DFT results

We ran PET-OMat-S (machine-learned potential) on InAl3N4 [P-6m2] and found that its formation energy from the elements is -0.8 eV atom⁻¹. We ran PBE on cubic HfPd5 [No. 216] and found that its formation energy from the elements is -0.4 eV atom⁻¹. We ran PBEsol on rhombohedral PbSiBi2 [No. 160] and found that its formation energy from the elements is 0.4 eV atom⁻¹. When rhombohedral MgCd4O5 [No. 160] is calculated with r²SCAN (remark: doubtful: it includes the strain energy of another functional's geometry), the formation energy from the elements is -1.5 eV atom⁻¹. When LaScB2S6 [R-3] is calculated with PBEsol, the formation energy from the elements is -1.1 eV atom⁻¹. When monoclinic YScAl2N4 [No. 5] is calculated with r²SCAN (remark: doubtful: it includes the strain energy of another functional's geometry), the formation energy from the elements is -1.6 eV atom⁻¹. We ran PBE on trigonal Mg8S4Se3Te [No. 156] and found that its formation energy from the elements is -1.3 eV atom⁻¹. When tetragonal Sr2HfSnO6 [No. 87] is calculated with r²SCAN (remark: doubtful: it includes the strain energy of another functional's geometry), the formation energy from the elements is -3.1 eV atom⁻¹.